Calculated properties

DFT-PBEsol predicts that In2Te5 [I4/m, no. 87] (-1.5% biaxial strain in the (001) plane) (remark: doubtful) has a mean high-frequency relative permittivity of 17.51 and a long-wavelength refractive index n∞ averaged over polarisation directions of 4.185.
DFT-PBEsol predicts that ordered In0.25Ga0.75P [R3m, no. 160] (remark: doubtful) has a mean high-frequency relative permittivity of 10.94 and a long-wavelength refractive index n∞ averaged over polarisation directions of 3.308.
r2SCAN+D3(BJ)-ATM gives TiGeO4 [I41/a] a mean high-frequency relative permittivity of 5.906, a long-wavelength refractive index n∞ averaged over polarisation directions of 2.430 and a refractive index difference ne − no of -0.109.
r2SCAN+D3(BJ)-ATM predicts that Y2AlGaW2O12 [P-3] (on the lattice of Sc2AlGaW2O12) has a mean high-frequency relative permittivity of 4.541, a long-wavelength refractive index n∞ averaged over polarisation directions of 2.131 and a refractive index difference ne − no of -0.059.
r2SCAN+D3(BJ) predicts that Ca2Zn3CdSe4Te2 [P1] has a mean high-frequency relative permittivity of 6.530 and a long-wavelength refractive index n∞ averaged over polarisation directions of 2.555.
DFT-PBEsol predicts that Lu4N2Te2Se [C2/m] (remark: doubtful) has a mean high-frequency relative permittivity of 8.982 and a long-wavelength refractive index n∞ averaged over polarisation directions of 2.997.
r2SCAN+D4 gives Na3H2F [I4/mmm] a mean high-frequency relative permittivity of 2.444, a long-wavelength refractive index n∞ averaged over polarisation directions of 1.563 and a refractive index difference ne − no of -0.026.
DFT (LDA) gives TiCdLiNaO4 [I-4, no. 82] a mean high-frequency relative permittivity of 3.642, a long-wavelength refractive index n∞ averaged over polarisation directions of 1.908 and a refractive index difference ne − no of 0.066.